Simulation summary

According to rMS-RPBEl, Cd2HgZnSe4 (P3m1) has a hole mass (harmonic mean over directions) of 0.120 m_e.
According to DFT (r2SCAN), ordered AlP₀.₂As₀.₄Sb₀.₄ (R3m) has a hole mass (harmonic mean over directions) of 0.259 m_e.
At the DFT (PBEsol) level, CdCu₂SiSe₃Te (Cm) shows a hole mass (harmonic mean over directions) of 0.158 m_e, a shear modulus (Hill average) of 24.62 GPa, a Young's modulus (Hill average) of 65.64 GPa, a Poisson's ratio (Hill average) of 0.333 and a longitudinal speed of sound in a polycrystal of 4.170 km/s.
According to DFT (PBEsol), titanium orthosilicate (I4̄m2) (remark: doubtful) has a hole mass (harmonic mean over directions) of 1.624 m_e.
According to DFT (r2SCAN), La₂SH₄ (R3̄m) has a hole mass (harmonic mean over directions) of 0.367 m_e.
According to DFT (r2SCAN), Hg₂AgBSe₂S₂ (Pmn2₁) has a hole mass (harmonic mean over directions) of 0.227 m_e, a highest zone-centre vibration of the computed cell of 647.9 cm⁻¹ and an energy of mixing from AgHg2BS4 and AgHg2BSe4 in the Pmn21 structure of -6.372 meV/atom.
According to DFT (r2SCAN), PbZrF6 (Fm-3m) has a hole mass (harmonic mean over directions) of 0.705 m_e.
According to HLE16, As2OSe2 (C2/m) (remark: doubtful) has a hole mass (harmonic mean over directions) of 0.984 m_e.
At the DFT (PBEsol) level, Mo₂ZnCaO₈ (I4̄) (remark: doubtful) shows a hole mass (harmonic mean over directions) of 1.996 m_e.
According to DFT-LDA, Mg₄Cd₃S₆Se (R3m) has a hole mass (harmonic mean over directions) of 0.420 m_e.
According to LMBJ, Cd₃Mg₃Se₂Te₄ (P3m1) has a hole mass (harmonic mean over directions) of 0.470 m_e.
At the optB88-vdW level, ordered Na₀.₅Li₁.₅BeS₂ (Cm) shows a hole mass (harmonic mean over directions) of 0.999 m_e.
According to PBEsol+D3(BJ), ordered Hg₀.₂₅Mg₀.₇₅S₀.₇₅Se₀.₂₅ (R3m) has a hole mass (harmonic mean over directions) of 0.392 m_e.
At the DFT (r2SCAN) level, PbRhTiLi (F4̄3m) shows a hole mass (harmonic mean over directions) of 0.839 m_e.
At the DFT (r2SCAN) level, ordered Ba₀.₅Ca₀.₅WO₄ (I4̄) (remark: doubtful) shows a hole mass (harmonic mean over directions) of 2.461 m_e.
According to MS1, ZnRbP (P6̄m2) has a hole mass (harmonic mean over directions) of 0.250 m_e.